Computed values

formula, space group, case, theory, remark, result
H/diamond(111) (one H on each outermost C), -, "band of the bend of CH bonded to three C (mixed with the umbrella of CH3 bonded to Si; 7 modes per cell) at the reacting site after the step C-H* + SiMe3(NMe2) → C-SiMe3* + HNMe2, cell covering 0.9 square nanometres", rev-vdW-DF2, the product may have lower forms, harmonic wavenumber (intensity-weighted mean) 1237 cm-1
diamond cubic Si, Fd-3m, "carbon–carbon complex (C_{Si}–C_{i}), charge 0, D2d symmetry, local vibrational mode: the highest of 3, mainly a stretch of C-C", r²SCAN, the ground state's spin is unsure, "harmonic wavenumber 1147 cm-1; harmonic wavenumber (64-site cell, one k-point) 1155 cm-1; harmonic wavenumber (¹³C in place of ¹²C at both of the defect's C) 1102 cm-1"